{"formula": "Be(NH₂)Br", "sg": "P222₁", "xc": "r2SCAN+rVV10", "magnetic moment [μB per atom]": 0.00}
{"formula": "TiRh₃", "sg": "Pm3̄m", "xc": "r2SCAN", "magnetic moment [μB per atom]": 0.00}
{"formula": "HfMnSi", "sg": "P6̄2m", "xc": "PBE", "magnetic moment [μB per atom]": 0.00}
{"formula": "Co₂HfTaTe₂", "sg": "R3m", "xc": "r2SCAN+rVV10", "magnetic moment [μB per atom]": 0.00}
{"formula": "CuMnF4", "sg": "C2/m", "xc": "PBE", "magnetic moment [μB per atom]": 0.67}
{"formula": "Lu₂Ir₅B₄", "sg": "Fmmm", "xc": "r2SCAN", "magnetic moment [μB per atom]": 0.00}
{"formula": "manganese carbodiimide", "sg": "R3̄m", "xc": "HSE06", "magnetic moment [μB per atom]": 0.00}
{"formula": "KCoFe₃O₇", "sg": "P3", "xc": "r2SCAN+U", "magnetic moment [μB per atom]": 0.00}